DFT results

crystal; symmetry; theory; electronic contribution to the dielectric constant; lowest zone-center optical phonon frequency [1/cm]; ω_max(Γ) with LO–TO splitting [1/cm]; mean infrared-active phonon frequency [1/cm]
lithium borohydride; Cc; r2SCAN; 2.51; 81; 2504; 155